Formula; Space group; Theory; Result
PdInGa4; I4/mcm; r2SCAN; "ħω_p 4.91 eV; Fermi velocity v_F (rms) 8.57 ×10⁵ m/s; product of resistivity and mean free path 18.5 ×10⁻¹⁶ Ω m²; plasma frequency along the direction where it is lowest 4.10 eV; max. plasma freq. 6.23 eV; ρλ along the most favorable axis 12.5 ×10⁻¹⁶ Ω m²"
VMnCoGa; P-43m; r2SCAN; "ħω_p 1.83 eV; Fermi velocity v_F (rms) 1.74 ×10⁵ m/s; product of resistivity and mean free path 30.9 ×10⁻¹⁶ Ω m²; spin polarization P of the electric current 2 %"
HfZrMoRh; P4mm; r2SCAN; "ħω_p 4.38 eV; Fermi velocity v_F (rms) 4.00 ×10⁵ m/s; product of resistivity and mean free path 11.8 ×10⁻¹⁶ Ω m²; plasma frequency along the direction where it is lowest 4.10 eV; max. plasma freq. 4.52 eV; ρλ along the most favorable axis 10.9 ×10⁻¹⁶ Ω m²"
TaNb2C2; Immm; r2SCAN; "ħω_p 4.49 eV; Fermi velocity v_F (rms) 5.47 ×10⁵ m/s; product of resistivity and mean free path 14.4 ×10⁻¹⁶ Ω m²; plasma frequency along the direction where it is lowest 3.12 eV; max. plasma freq. 6.29 eV; ρλ along the most favorable axis 8.02 ×10⁻¹⁶ Ω m²"
Y6IrGe2; P-62m; r2SCAN; "ħω_p 1.92 eV; Fermi velocity v_F (rms) 2.47 ×10⁵ m/s; product of resistivity and mean free path 36.0 ×10⁻¹⁶ Ω m²; plasma frequency along the direction where it is lowest 1.67 eV; max. plasma freq. 2.35 eV; ρλ along the most favorable axis 25.4 ×10⁻¹⁶ Ω m²"
NbVMo3; Cmcm; r2SCAN; "ħω_p 6.79 eV; Fermi velocity v_F (rms) 6.94 ×10⁵ m/s; product of resistivity and mean free path 8.01 ×10⁻¹⁶ Ω m²; plasma frequency along the direction where it is lowest 6.07 eV; max. plasma freq. 7.28 eV; ρλ along the most favorable axis 7.12 ×10⁻¹⁶ Ω m²"
Ni2RuRh2; P-3m1; r2SCAN; "ħω_p 5.93 eV; Fermi velocity v_F (rms) 3.47 ×10⁵ m/s; product of resistivity and mean free path 5.41 ×10⁻¹⁶ Ω m²; plasma frequency along the direction where it is lowest 3.90 eV; max. plasma freq. 6.72 eV; ρλ along the most favorable axis 4.20 ×10⁻¹⁶ Ω m²"
La3As2Se; Immm; r²SCAN+rVV10; "ħω_p 3.63 eV; Fermi velocity v_F (rms) 6.91 ×10⁵ m/s; product of resistivity and mean free path 26.2 ×10⁻¹⁶ Ω m²; plasma frequency along the direction where it is lowest 3.37 eV; max. plasma freq. 3.76 eV; ρλ along the most favorable axis 24.8 ×10⁻¹⁶ Ω m²"